Relaxed structures from a DFT study of CH2CH2OH adsorbed on Rh(111) precovered with 1.9 (MeCp) per nm²

They can include metastable forms and reference structures, such as a clean host or a free molecule. Learned potentials proposed many of the starting structures, and made any amorphous part.

A slab (C20H26ORh100), relaxed in rev-vdW-DF2 with the first 50 atoms held:
147
Lattice="13.4753 0 0 -6.7377 11.67 0 0 0 25" pbc="T T F"
Rh 0 1.556 6
Rh 2.695 1.556 6
Rh 5.39 1.556 6
Rh 8.085 1.556 6
Rh 10.78 1.556 6
Rh -1.347 3.89 6
Rh 1.348 3.89 6
Rh 4.043 3.89 6
Rh 6.738 3.89 6
Rh 9.433 3.89 6
Rh -2.695 6.224 6
Rh 0 6.224 6
Rh 2.695 6.224 6
Rh 5.39 6.224 6
Rh 8.085 6.224 6
Rh -4.043 8.558 6
Rh -1.347 8.558 6
Rh 1.348 8.558 6
Rh 4.043 8.558 6
Rh 6.738 8.558 6
Rh -5.39 10.892 6
Rh -2.695 10.892 6
Rh 0 10.892 6
Rh 2.695 10.892 6
Rh 5.39 10.892 6
Rh 1.348 0.778 8.2
Rh 4.043 0.778 8.2
Rh 6.738 0.778 8.2
Rh 9.433 0.778 8.2
Rh 12.128 0.778 8.2
Rh 0 3.112 8.2
Rh 2.695 3.112 8.2
Rh 5.39 3.112 8.2
Rh 8.085 3.112 8.2
Rh 10.78 3.112 8.2
Rh -1.347 5.446 8.2
Rh 1.348 5.446 8.2
Rh 4.043 5.446 8.2
Rh 6.738 5.446 8.2
Rh 9.433 5.446 8.2
Rh -2.695 7.78 8.2
Rh 0 7.78 8.2
Rh 2.695 7.78 8.2
Rh 5.39 7.78 8.2
Rh 8.085 7.78 8.2
Rh -4.043 10.114 8.2
Rh -1.347 10.114 8.2
Rh 1.348 10.114 8.2
Rh 4.043 10.114 8.2
Rh 6.738 10.114 8.2
Rh 5.391 4.667 10.342
Rh 0.004 0.019 10.372
Rh 10.773 0.015 10.379
Rh -1.346 2.333 10.373
Rh 1.342 2.332 10.385
Rh 4.056 2.323 10.372
Rh 6.728 2.329 10.379
Rh 9.437 2.321 10.38
Rh -2.685 4.662 10.354
Rh -0.005 4.67 10.376
Rh 2.687 4.675 10.378
Rh 8.094 4.669 10.372
Rh -4.041 7 10.382
Rh -1.337 7.005 10.362
Rh 1.348 6.999 10.375
Rh 4.025 6.993 10.374
Rh 6.748 6.994 10.361
Rh -5.381 9.336 10.36
Rh -2.695 9.341 10.406
Rh 0.009 9.336 10.389
Rh 2.677 9.332 10.371
Rh 5.383 9.338 10.355
Rh -4.026 11.662 10.368
Rh -1.348 11.668 10.374
Rh 1.339 11.666 10.359
Rh 2.681 1.558 12.502
Rh 8.095 1.569 12.511
Rh 1.378 3.876 12.501
Rh 4.065 3.904 12.508
Rh 6.733 3.909 12.518
Rh 9.413 3.901 12.505
Rh -2.694 6.212 12.506
Rh 5.404 6.22 12.505
Rh -1.366 8.539 12.497
Rh 4.07 8.578 12.499
Rh 6.722 8.559 12.512
Rh -5.399 10.88 12.509
Rh 2.684 10.896 12.512
Rh 5.394 10.859 12.505
Rh -1.363 3.894 12.592
Rh -0.009 6.216 12.595
Rh -4.054 8.555 12.575
Rh 0.01 10.905 12.586
Rh 0.005 1.548 12.71
Rh 10.759 1.538 12.73
Rh 5.395 1.59 12.73
Rh 2.721 6.212 12.728
Rh 8.078 6.215 12.67
Rh 1.36 8.562 12.705
Rh -2.704 10.902 12.704
C -1.375 3.356 14.63
C 0.483 6.461 14.63
C -0.458 11.174 14.627
C 3.968 0.041 14.737
C 6.124 0.971 14.706
C -0.629 1.104 14.74
C -0.189 2.471 14.692
C 10.927 2.461 14.709
C 1.846 5.891 14.707
C 0.657 7.925 14.687
C 2.06 8.232 14.737
C -1.833 10.622 14.687
C 11.361 1.09 14.783
C 4.728 1.315 14.786
C 8.144 6.207 14.763
C 2.816 6.955 14.783
H 8.257 8.758 14.83
O -4.281 8.457 14.858
H 6.92 1.621 15.079
H 0.775 2.814 15.073
H 9.962 2.805 15.09
H 2.038 4.89 15.099
H 8.317 5.164 15.082
H 7.145 6.506 15.127
H -3.25 6.717 15.114
H -0.128 8.576 15.069
H -2.068 9.624 15.059
H -0.045 0.282 15.16
H 3.193 2.787 15.183
H -1.389 4.295 15.192
H -0.332 6.002 15.199
H 4.826 7.643 15.201
H 2.474 9.148 15.163
H 0.353 10.697 15.189
H 4.228 10.679 15.216
H -3.776 11.63 15.154
H 9.54 0.076 15.362
H 4.858 3.381 15.402
H 4.603 5.883 15.368
C 9.214 7.087 15.362
C 10.626 0.01 15.529
C 4.201 2.509 15.533
C 4.121 6.86 15.525
H 9.123 7.152 16.465
H 10.817 0.111 16.615
H 4.137 2.277 16.613
H 3.941 6.987 16.61

A slab (C20H26ORh100), relaxed in rev-vdW-DF2 with the first 50 atoms held:
147
Lattice="13.4753 0 0 -6.7377 11.67 0 0 0 25" pbc="T T F"
Rh 0 1.556 6
Rh 2.695 1.556 6
Rh 5.39 1.556 6
Rh 8.085 1.556 6
Rh 10.78 1.556 6
Rh -1.347 3.89 6
Rh 1.348 3.89 6
Rh 4.043 3.89 6
Rh 6.738 3.89 6
Rh 9.433 3.89 6
Rh -2.695 6.224 6
Rh 0 6.224 6
Rh 2.695 6.224 6
Rh 5.39 6.224 6
Rh 8.085 6.224 6
Rh -4.043 8.558 6
Rh -1.347 8.558 6
Rh 1.348 8.558 6
Rh 4.043 8.558 6
Rh 6.738 8.558 6
Rh -5.39 10.892 6
Rh -2.695 10.892 6
Rh 0 10.892 6
Rh 2.695 10.892 6
Rh 5.39 10.892 6
Rh 1.348 0.778 8.2
Rh 4.043 0.778 8.2
Rh 6.738 0.778 8.2
Rh 9.433 0.778 8.2
Rh 12.128 0.778 8.2
Rh 0 3.112 8.2
Rh 2.695 3.112 8.2
Rh 5.39 3.112 8.2
Rh 8.085 3.112 8.2
Rh 10.78 3.112 8.2
Rh -1.347 5.446 8.2
Rh 1.348 5.446 8.2
Rh 4.043 5.446 8.2
Rh 6.738 5.446 8.2
Rh 9.433 5.446 8.2
Rh -2.695 7.78 8.2
Rh 0 7.78 8.2
Rh 2.695 7.78 8.2
Rh 5.39 7.78 8.2
Rh 8.085 7.78 8.2
Rh -4.043 10.114 8.2
Rh -1.347 10.114 8.2
Rh 1.348 10.114 8.2
Rh 4.043 10.114 8.2
Rh 6.738 10.114 8.2
Rh -2.695 4.668 10.341
Rh 5.392 4.67 10.344
Rh 1.347 2.335 10.359
Rh 4.062 2.325 10.368
Rh 6.733 2.323 10.385
Rh 9.435 2.321 10.377
Rh 12.112 2.328 10.368
Rh -0.003 4.689 10.371
Rh 2.696 4.684 10.369
Rh 8.085 4.671 10.367
Rh -1.333 7.005 10.378
Rh 1.351 7.007 10.376
Rh 4.032 7.008 10.383
Rh 6.746 6.997 10.365
Rh 9.43 7.004 10.377
Rh -5.386 9.331 10.358
Rh -2.695 9.338 10.404
Rh 0.007 9.34 10.377
Rh 2.688 9.341 10.381
Rh 5.381 9.346 10.381
Rh -4.029 11.658 10.366
Rh -1.346 11.667 10.376
Rh 1.349 11.661 10.379
Rh 4.041 11.666 10.378
Rh 6.721 11.658 10.372
Rh 0.023 1.577 12.498
Rh 2.667 1.568 12.497
Rh 8.083 1.595 12.503
Rh -1.364 3.899 12.511
Rh 1.35 3.861 12.498
Rh 4.059 3.9 12.506
Rh 6.731 3.909 12.521
Rh 9.437 3.907 12.513
Rh -2.699 6.201 12.51
Rh 5.403 6.213 12.516
Rh -1.365 8.536 12.5
Rh 4.074 8.546 12.505
Rh 6.737 8.555 12.515
Rh -5.396 10.883 12.504
Rh -4.051 8.548 12.569
Rh 1.349 8.557 12.591
Rh 0 10.896 12.582
Rh 2.698 10.894 12.592
Rh 5.386 1.583 12.733
Rh 10.783 1.583 12.699
Rh -0.015 6.205 12.737
Rh 2.712 6.209 12.702
Rh 8.077 6.212 12.673
Rh -2.712 10.895 12.692
Rh 5.412 10.892 12.746
C 1.375 8.01 14.628
C -0.477 11.158 14.622
C 3.159 11.188 14.63
C 6.082 0.954 14.708
C 10.064 0.986 14.681
C 11.466 1.295 14.732
C 2.088 5.748 14.734
C 0.189 7.131 14.712
C 2.548 7.108 14.686
C -1.838 10.583 14.675
C 4.524 10.624 14.723
C -2.795 11.653 14.728
C 12.227 0.021 14.791
C 4.679 1.271 14.782
C 0.604 5.753 14.784
C 8.126 6.196 14.766
H 8.235 8.714 14.787
O -4.297 8.442 14.866
H 9.282 1.655 15.045
H -2.048 9.576 15.039
H 6.858 1.615 15.102
H 11.874 2.217 15.15
H 8.292 5.152 15.083
H 7.124 6.501 15.119
H -3.268 6.695 15.122
H 3.521 7.434 15.058
H -0.766 7.484 15.109
H 4.713 9.626 15.126
H -3.798 11.552 15.147
H 0.753 0.725 15.219
H 3.082 2.66 15.219
H 0.192 3.679 15.23
H 2.666 4.922 15.151
H 1.389 8.938 15.206
H 0.322 10.685 15.2
H 2.353 10.725 15.207
H 4.721 3.352 15.375
H -1.223 4.756 15.379
C 9.198 7.071 15.369
C 4.116 2.446 15.534
C -0.137 4.684 15.541
H 7.263 10.643 15.458
C -6.696 11.625 15.562
H 9.104 7.133 16.472
H 13.316 0.128 16.636
H 4.103 2.221 16.617
H 0.063 4.79 16.624

A slab (C20H26ORh100), relaxed in rev-vdW-DF2 with the first 50 atoms held:
147
Lattice="13.4753 0 0 -6.7377 11.67 0 0 0 25" pbc="T T F"
Rh 0 1.556 6
Rh 2.695 1.556 6
Rh 5.39 1.556 6
Rh 8.085 1.556 6
Rh 10.78 1.556 6
Rh -1.347 3.89 6
Rh 1.348 3.89 6
Rh 4.043 3.89 6
Rh 6.738 3.89 6
Rh 9.433 3.89 6
Rh -2.695 6.224 6
Rh 0 6.224 6
Rh 2.695 6.224 6
Rh 5.39 6.224 6
Rh 8.085 6.224 6
Rh -4.043 8.558 6
Rh -1.347 8.558 6
Rh 1.348 8.558 6
Rh 4.043 8.558 6
Rh 6.738 8.558 6
Rh -5.39 10.892 6
Rh -2.695 10.892 6
Rh 0 10.892 6
Rh 2.695 10.892 6
Rh 5.39 10.892 6
Rh 1.348 0.778 8.2
Rh 4.043 0.778 8.2
Rh 6.738 0.778 8.2
Rh 9.433 0.778 8.2
Rh 12.128 0.778 8.2
Rh 0 3.112 8.2
Rh 2.695 3.112 8.2
Rh 5.39 3.112 8.2
Rh 8.085 3.112 8.2
Rh 10.78 3.112 8.2
Rh -1.347 5.446 8.2
Rh 1.348 5.446 8.2
Rh 4.043 5.446 8.2
Rh 6.738 5.446 8.2
Rh 9.433 5.446 8.2
Rh -2.695 7.78 8.2
Rh 0 7.78 8.2
Rh 2.695 7.78 8.2
Rh 5.39 7.78 8.2
Rh 8.085 7.78 8.2
Rh -4.043 10.114 8.2
Rh -1.347 10.114 8.2
Rh 1.348 10.114 8.2
Rh 4.043 10.114 8.2
Rh 6.738 10.114 8.2
Rh 2.705 0.002 10.37
Rh 10.781 0.002 10.378
Rh 1.344 2.34 10.367
Rh 6.742 2.328 10.351
Rh 9.441 2.337 10.382
Rh 12.119 2.326 10.36
Rh 4.041 2.354 10.373
Rh -0.001 4.663 10.368
Rh 2.693 4.669 10.376
Rh 5.38 4.662 10.375
Rh 8.096 4.662 10.37
Rh 10.774 4.668 10.375
Rh -4.038 7.007 10.356
Rh -1.342 7.008 10.383
Rh 1.355 7 10.368
Rh 4.026 7.005 10.377
Rh 6.73 6.998 10.357
Rh -5.382 9.336 10.354
Rh -2.692 9.334 10.37
Rh -0.018 9.326 10.377
Rh 2.691 9.348 10.369
Rh 5.387 9.348 10.373
Rh -1.362 11.663 10.376
Rh 1.355 11.659 10.376
Rh 6.73 11.659 10.383
Rh 2.7 1.545 12.499
Rh 0.017 1.575 12.506
Rh 5.398 1.569 12.515
Rh 8.059 1.562 12.502
Rh -1.356 3.884 12.523
Rh 6.734 3.883 12.513
Rh -2.7 6.199 12.505
Rh -0.016 6.23 12.511
Rh 5.415 6.242 12.507
Rh 8.075 6.235 12.512
Rh 1.34 8.559 12.506
Rh 4.045 8.552 12.504
Rh 6.745 8.551 12.513
Rh -5.399 10.895 12.501
Rh 0.008 10.904 12.506
Rh 10.793 1.569 12.609
Rh 1.332 3.878 12.625
Rh -4.059 8.544 12.582
Rh 4.046 3.885 12.737
Rh 9.407 3.902 12.694
Rh 2.687 6.245 12.684
Rh -1.344 8.546 12.739
Rh -2.694 10.901 12.703
Rh 2.684 10.89 12.694
Rh 5.419 10.897 12.723
C 10.822 0.963 14.645
C -3.634 8.807 14.625
C 9.621 0.099 14.688
C 8.865 3.908 14.73
C 1.858 4.185 14.652
H -2.178 4.717 14.687
C 4.154 4.769 14.743
C 1.977 5.657 14.68
C 3.369 6.019 14.716
C -2.279 8.225 14.719
C -3.453 10.273 14.679
C 3.301 10.39 14.714
C 4.776 10.369 14.737
C -2.049 10.567 14.741
C 11.991 0.056 14.755
C 3.243 3.654 14.766
H 7.773 4.107 14.79
C -1.306 9.284 14.799
H 0.188 1.416 15.031
H 1.163 6.287 15.043
H -4.232 10.942 15.042
H 8.66 0.458 15.062
H 2.918 1.536 15.075
H 9.034 2.888 15.108
H 3.76 6.957 15.116
H -2.102 7.218 15.109
H 5.34 9.525 15.143
H 2.711 9.568 15.118
H 10.846 1.907 15.203
H 1.053 3.708 15.227
H 5.165 4.729 15.156
H -4.471 8.339 15.155
H -1.627 11.479 15.168
H 9.291 5.955 15.256
H 4.579 2.089 15.424
H 0.529 8.28 15.373
H 0.622 10.061 15.351
C -0.244 0.5 15.475
C 3.517 2.367 15.489
H -6.213 11.385 15.466
O -2.478 4.79 15.631
C 9.577 4.934 15.59
C -0.027 9.205 15.583
H 12.978 0.731 16.527
H 3.245 2.477 16.556
H 9.249 4.829 16.642
H -0.254 9.231 16.665

A slab (C20H26ORh100), relaxed in rev-vdW-DF2 with the first 50 atoms held:
147
Lattice="13.4753 0 0 -6.7377 11.67 0 0 0 25" pbc="T T F"
Rh 0 1.556 6
Rh 2.695 1.556 6
Rh 5.39 1.556 6
Rh 8.085 1.556 6
Rh 10.78 1.556 6
Rh -1.347 3.89 6
Rh 1.348 3.89 6
Rh 4.043 3.89 6
Rh 6.738 3.89 6
Rh 9.433 3.89 6
Rh -2.695 6.224 6
Rh 0 6.224 6
Rh 2.695 6.224 6
Rh 5.39 6.224 6
Rh 8.085 6.224 6
Rh -4.043 8.558 6
Rh -1.347 8.558 6
Rh 1.348 8.558 6
Rh 4.043 8.558 6
Rh 6.738 8.558 6
Rh -5.39 10.892 6
Rh -2.695 10.892 6
Rh 0 10.892 6
Rh 2.695 10.892 6
Rh 5.39 10.892 6
Rh 1.348 0.778 8.2
Rh 4.043 0.778 8.2
Rh 6.738 0.778 8.2
Rh 9.433 0.778 8.2
Rh 12.128 0.778 8.2
Rh 0 3.112 8.2
Rh 2.695 3.112 8.2
Rh 5.39 3.112 8.2
Rh 8.085 3.112 8.2
Rh 10.78 3.112 8.2
Rh -1.347 5.446 8.2
Rh 1.348 5.446 8.2
Rh 4.043 5.446 8.2
Rh 6.738 5.446 8.2
Rh 9.433 5.446 8.2
Rh -2.695 7.78 8.2
Rh 0 7.78 8.2
Rh 2.695 7.78 8.2
Rh 5.39 7.78 8.2
Rh 8.085 7.78 8.2
Rh -4.043 10.114 8.2
Rh -1.347 10.114 8.2
Rh 1.348 10.114 8.2
Rh 4.043 10.114 8.2
Rh 6.738 10.114 8.2
Rh -2.694 4.668 10.34
Rh 5.392 4.669 10.343
Rh 1.347 2.335 10.359
Rh 4.06 2.326 10.365
Rh 6.737 2.324 10.38
Rh 9.438 2.319 10.379
Rh 12.109 2.326 10.37
Rh -0.002 4.686 10.368
Rh 2.697 4.688 10.372
Rh 8.086 4.67 10.365
Rh -4.045 7.004 10.377
Rh -1.335 7.006 10.378
Rh 1.35 7.007 10.376
Rh 4.031 7.006 10.383
Rh 6.746 6.997 10.364
Rh -5.386 9.331 10.36
Rh -2.696 9.342 10.411
Rh 0.006 9.34 10.377
Rh 2.688 9.341 10.381
Rh 5.381 9.343 10.379
Rh -4.027 11.656 10.369
Rh -1.346 11.667 10.377
Rh 1.348 11.66 10.379
Rh 4.041 11.665 10.378
Rh 6.725 11.66 10.368
Rh 0.026 1.568 12.497
Rh 2.672 1.577 12.496
Rh 8.092 1.593 12.502
Rh -1.363 3.9 12.511
Rh 1.341 3.861 12.497
Rh 4.059 3.901 12.505
Rh 6.733 3.91 12.515
Rh 9.441 3.903 12.513
Rh -2.701 6.201 12.509
Rh 5.401 6.211 12.517
Rh -1.369 8.543 12.502
Rh 4.071 8.538 12.504
Rh 6.738 8.549 12.514
Rh -5.396 10.882 12.506
Rh -4.05 8.549 12.576
Rh 1.351 8.558 12.591
Rh -0.007 10.888 12.586
Rh 2.695 10.898 12.593
Rh 5.395 1.585 12.691
Rh 10.79 1.583 12.733
Rh -0.014 6.209 12.707
Rh 2.711 6.205 12.73
Rh 8.077 6.206 12.669
Rh -2.719 10.906 12.738
Rh 5.407 10.884 12.707
C 1.358 8.011 14.628
C -0.483 11.167 14.626
C 3.172 11.176 14.632
C 6.133 0.969 14.672
C 10.101 0.971 14.712
C 4.743 1.323 14.728
C 0.604 5.763 14.738
C 0.17 7.133 14.689
C 2.529 7.111 14.709
C -1.865 10.645 14.72
C 4.531 10.591 14.691
C 5.496 11.655 14.736
C 3.944 0.074 14.788
C 11.506 1.278 14.781
C 2.088 5.742 14.782
C 8.142 6.13 14.76
H 8.191 8.622 14.768
O -4.332 8.39 14.879
H 6.938 1.616 15.027
H 9.331 1.638 15.107
H 4.365 2.256 15.149
H 8.331 5.082 15.054
H 7.137 6.407 15.127
H -3.26 6.663 15.107
H 3.494 7.442 15.101
H -0.794 7.482 15.064
H 4.718 9.582 15.064
H -2.097 9.655 15.121
H 1.973 0.865 15.199
H -0.361 2.657 15.211
H 2.479 3.658 15.209
H 0.014 4.949 15.161
H 1.364 8.94 15.206
H 0.308 10.679 15.203
H 2.366 10.714 15.21
H 6.499 11.557 15.155
H 11.481 3.362 15.364
H 3.905 4.722 15.365
C 9.201 7.016 15.366
H -4.61 10.769 15.442
C 2.644 0.062 15.545
C -1.396 2.452 15.528
C 2.818 4.658 15.527
H 9.114 7.065 16.47
H 2.848 0.227 16.62
H 12.09 2.232 16.613
H 2.621 4.756 16.612
